DFT results

crystal; symmetry; method; near-Fermi-level density of states (DOS, window half-width ≈ 0.4 eV) [states/eV per atom]
BaAuAl6; P4/mmm; HSE06; 0.222